Simulation summary

ZrHf4C5 (R-3m, #166), biaxially strained by -2.25% in the (0001) plane | PBEsol | strain perpendicular to the (0001) plane 1.295 %
sodium niobate (R3m, #160), biaxially strained by +0.8% in the (0001) plane | r2SCAN | strain perpendicular to the (0001) plane -0.675 %
CdI2-type magnesium iodide, biaxially strained by +0.8% in the (0001) plane | r2SCAN+D3(BJ) | strain perpendicular to the (0001) plane -0.463 %
Nb3Ta4C7 (R3m, #160), biaxially strained by -2% in the (0001) plane | PBEsol | strain perpendicular to the (0001) plane 1.476 %
Ta2Hf3S6Se4 (P3m1, #156), biaxially strained by +1.2% in the (0001) plane | PBE+D3(BJ) | strain perpendicular to the (0001) plane -0.523 %
V5HfCN5 (P3m1, #156), biaxially strained by -3.6% in the (0001) plane | r2SCAN | strain perpendicular to the (0001) plane 2.313 %
PbB2GeO6 (R-3, #148), biaxially strained by +3% in the (0001) plane | PBEsol | strain perpendicular to the (0001) plane -3.977 %
Ga2In2SSe3 (R3m, #160), biaxially strained by -0.8% in the (0001) plane | PBE+D3(BJ) | strain perpendicular to the (0001) plane 0.566 %
1T-HfS2 (P-3m1), +2% biaxial strain in the (0001) plane | PBE+D3(BJ) | strain perpendicular to the (0001) plane -0.807 %
lithium osmate (R-3c, #167), biaxially strained by +1.5% in the (0001) plane | PBE | strain perpendicular to the (0001) plane -1.714 %
rhombohedral bismuth (R-3m, #166), biaxially strained by +1.5% in the (0001) plane | PBEsol | strain perpendicular to the (0001) plane -1.735 %
ReMoS2Se2 (P-6m2, #187), biaxially strained by -1.6% in the (0001) plane | PBE+D3(BJ) | strain perpendicular to the (0001) plane 1.029 %
Zn2Cd3MgS6 (P3m1, #156), biaxially strained by +2% in the (0001) plane | PBE | strain perpendicular to the (0001) plane -1.445 %
NbZrN2 (P-6m2, #187), biaxially strained by -1.5% in the (0001) plane | PBE | strain perpendicular to the (0001) plane 0.759 %
V2CO (R-3m, #166), biaxially strained by +1% in the (0001) plane | PBEsol | strain perpendicular to the (0001) plane -0.780 %
Cd3Hg3S5Se (P3m1), -3% biaxial strain in the (0001) plane | r2SCAN | strain perpendicular to the (0001) plane 2.832 %